The neutral point defect Te_{Sb} (site 4 of 5) in trigonal BiSb5Se2Te7 (P3m1, No. 156) (relative to the pure elements, supercell of 45 atoms) was studied in HSE06+D3(BJ) (remark: doubtful: it includes the strain energy of another functional's geometry), where its E_f equals 1.29 eV.
The (010) face of orthorhombic B5P2AsSb2 (Imm2, No. 44) (d_slab = 6.8 Å) was studied in r²SCAN+SOC, where its ionization potential equals 4.94 eV.
The point defect W_{Nb} in orthorhombic perovskite NbKO3 (substitution level 1/6) was studied in r2SCAN, where its lattice parameter along the a axis equals 3.983 Å, its unit-cell edge length b equals 5.638 Å, its lattice parameter c equals 5.641 Å, its average distance from the dopant site to its 6 nearest neighbors equals 1.939 Å and its lattice volume change on a per-atom basis equals -2.674 %.
The (110) face of VLiSi2O6 clinopyroxene (C2/c, No. 15) (d_slab = 12.5 Å) was studied in HISS (remark: doubtful: this k-mesh is coarse for a metal), where its ionization potential equals 7.23 eV.
monoclinic AuSnNb4C2 (C2/m, No. 12) was studied in PBEsol, where its formation energy per atom equals -0.56 eV atom⁻¹.
Within r2SCAN, the (100) face of tetragonal Sn2Ag2La (I4/mmm, No. 139) (d_slab = 4.5 Å) is found to have a γ_surf of 0.96 J/m².
Co substituting for Pt in pyrite-type PtP2 (Pa-3) (1 in 8) was studied in r2SCAN, where its lattice parameter along the a axis equals 5.685 Å, its average distance from the dopant site to its 6 nearest neighbors equals 2.280 Å and its lattice volume change on a per-atom basis equals -1.942 %.
Within r2SCAN, SrScAs (P4/nmm) is found to have a volume per atom of 29.8 Å3/atom.